According to hybrid DFT (HSE06), C4H10NO5P in P-1 has a calculated energy gap of 7.8 eV.
At the r2SCAN+rVV10 level, CrTiTe4 in P2/m shows an incompressibility of 31 GPa.
At the r2SCAN+rVV10 level, La5AsS5 in C2/m shows a product of resistivity and electron mean free path along the least favourable axis of 38.0 ×10⁻¹⁶ Ω m².
At the DFT (r2SCAN) level, Ni3InGa2 in P6/mmm shows an unscreened plasma frequency of 5.43 eV, a vF,rms of 6.11 ×10⁵ m/s, a ρλ of 11.6 ×10⁻¹⁶ Ω m², a minimum plasma frequency of 3.24 eV, a maximum Drude plasma frequency of 8.21 eV and a ρλ product along the best axis of 5.75 ×10⁻¹⁶ Ω m².
According to DFT (r2SCAN), MoRh2Pt2 in C2/m has an electronic density of states at the Fermi level N(EF) of 1.08 per eV per atom.
According to hybrid DFT (HSE06), KBa2PuO6 in P21/c has a calculated direct gap Eg^dir of 3.51 eV.
According to DFT (r2SCAN), YRh2Al3 in P6/mmm has a calculated energy gap of 0.0 eV.
According to DFT (r2SCAN), Ba2Pt6GaSi in R-3m has an unscreened plasma frequency of 3.31 eV, a vF,rms of 4.21 ×10⁵ m/s, a ρλ of 23.2 ×10⁻¹⁶ Ω m², a minimum plasma frequency of 1.72 eV, a maximum Drude plasma frequency of 3.86 eV and a ρλ product along the best axis of 17.7 ×10⁻¹⁶ Ω m².
At the r2SCAN+rVV10 level, NiCoSe4 in C2/m shows a real dielectric function ε1(633 nm) of -0.33 and an ε″(633 nm) of 19.
According to hybrid DFT (HSE06), C22H36CoN6O12 in P-1 has a calculated direct gap Eg^dir of 4.07 eV.
According to r2SCAN+U, BaLa4Cr4TiO15 in C2/c has a V/N of 12 Å^3/atom.
According to DFT (r2SCAN), La2Ir4Ga3Sn in P-4m2 has a reflectance at a wavelength of 450 nm of 52 %, a reflectance at a wavelength of 550 nm of 52 %, a reflectance at a wavelength of 633 nm of 55 % and a reflectance at a wavelength of 650 nm of 56 %.
At the DFT (r2SCAN) level, Hf2NiPd in C2/m shows an imaginary part of the interband dielectric function at 3 eV of 12 and an imaginary part of the interband dielectric function at 5 eV of 9.8.
At the DFT (r2SCAN) level, Ca4Co3C5 in P-1 shows an elastic stiffness C44 of 78.0 GPa, an elastic stiffness C55 of 38.0 GPa, an elastic stiffness C66 of 17.1 GPa, an elastic stiffness C14 of 0.8 GPa, an elastic stiffness C15 of -1.3 GPa and an elastic stiffness C16 of -0.1 GPa.
According to r2SCAN+rVV10, HgC2NH8Br3 in P21/m has a mean Bader charge on nitrogen atoms of -1.12 e, a mean Bader charge on hydrogen atoms of 0.21 e, a mean Bader charge on mercury atoms of 0.69 e, a mean Bader charge on carbon atoms of 0.12 e and a mean Bader charge on bromine atoms of -0.49 e.
At the r2SCAN+rVV10 level, NaLiHg2Cl6 in R-3 shows a convex hull distance ΔE_hull of 30 meV per atom, a cohesive energy per atom of 2.54 eV atom⁻¹, a mass density of 4.58 g/cm3 and a formation energy with SOC of -1.329 eV atom⁻¹.
According to hybrid DFT (HSE06), C7H8O2S in P21/c has a calculated energy gap of 5.2 eV.
According to r2SCAN+rVV10, Rb3Sm2ErTe6 in C2/m has an electron effective mass m* of 0.49 mₑ.
According to DFT (r2SCAN), Sr2PdSi3 in P6/mmm has a ratio of absorption cross-section to particle volume for a small sphere suspended in water at wavelengths of 400 to 700 nm of 13 μm²/μm³ and a ratio of absorption cross-section to particle volume for a small sphere suspended in water at wavelengths of 700 to 1350 nm of 9.3 μm²/μm³.
At the DFT (r2SCAN) level, SrAl2Sn2 in I4/mmm shows a mean Bader charge on strontium atoms of 1.43 e, a mean Bader charge on aluminum atoms of 0.99 e and a mean Bader charge on tin atoms of -1.70 e.
At the DFT (r2SCAN) level, Ti4InAlC2 in P-6m2 shows a CIELAB lightness L* of 75, a CIELAB a* of -1, a b* value of 2 and a chroma (C*ab) of 3.
According to r2SCAN+rVV10, HgPSeS2 in P-1 has a me* (20° from a*) of 0.30 mₑ, an effective electron mass at 19° to the b* axis of 0.47 mₑ and an electron effective mass at 16° from the c axis of 1.2 mₑ.
At the DFT (r2SCAN) level, Fr2GdF6 in P-62m shows a real dielectric function ε1(633 nm) of 1.9 and an ε″(633 nm) of 0.11.
At the r2SCAN + SOC level, Ba7Ti(BO3)6 in R-3 shows a hole-band spin splitting of 0.00 meV, an α (VB spin splitting) of 0.00 eV Å, a spin-orbit-induced spin splitting in the conduction band of 0.00 meV and a conduction band spin splitting parameter αc of 0.00 eV Å.
According to r2SCAN+rVV10 shifted to the HSE06 gap, C7H14ClN10O6Sm in P-1 has a RI at 589 nm (vibration direction 32° from a) of 1.59, a refractive index at 589 nm at 48° to the c axis of 1.74 and a refractive index at 589 nm in a direction 40° from the b axis of 1.81.
At the DFT (r2SCAN) level, half-Heusler HoPdBi (remark: 4f levels left out) shows a calculated energy gap of 0.0 eV.
At the DFT (r2SCAN) level, Ca3CuGa3Si2 in P-62m shows an imaginary part of the interband dielectric function at 3 eV of 15 and an imaginary part of the interband dielectric function at 5 eV of 5.9.
According to DFT (r2SCAN), Sc3Mg2In in P4/mmm has an electric field gradient Vzz at Mg of 0.51 ×10²¹ V/m², a Mg quadrupolar asymmetry parameter ηQ of 0.04, a modulus of the magnesium nuclear quadrupole coupling e²Qq/h of 2.47 MHz, a position of the highest-frequency peak in the magnesium NQR spectrum of 0.740 MHz, an electric field gradient Vzz at In of -6.20 ×10²¹ V/m² and an In quadrupolar asymmetry parameter ηQ of 0.23.
At the r2SCAN + SOC level, K2LiSrCl5 in Cmc21 shows a hole-band spin splitting of 0.00 meV and a spin-orbit-induced spin splitting in the conduction band of 0.00 meV.
According to DFT (r2SCAN), CaAg6Ga6 in Immm has an unscreened plasma frequency of 5.30 eV, a vF,rms of 8.18 ×10⁵ m/s, a ρλ of 15.4 ×10⁻¹⁶ Ω m², a minimum plasma frequency of 5.02 eV, a maximum Drude plasma frequency of 5.71 eV and a ρλ product along the best axis of 13.5 ×10⁻¹⁶ Ω m².
According to r2SCAN+U+rVV10, KLiCoCl4 in P21/m has a m*_DOS (electrons) of 15 mₑ, an effective density of states in the conduction band at 300 K of 1.5e+21 cm⁻³, an energy offset of the next same-spin conduction band of 0.12 eV, a hole effective mass of 2.7 mₑ, a density of states effective mass of holes of 4.0 mₑ and a 300 K effective density of valence-band states NV of 2e+20 cm⁻³.
At the DFT (r2SCAN) level, Sr2Ru2Ga2C in C2/m shows an electronic density of states at the Fermi level N(EF) of 0.61 per eV per atom.